Simulation summary

* AlAs3In2 (space group No. 6), under uniaxial strain of +2.4% in the [100] direction, other dimensions fixed: MACE-MPA-0 (machine-learned potential) energy relative to the unstrained structure 4.671 meV/atom, σ (uniaxial, tension positive) 2.232 GPa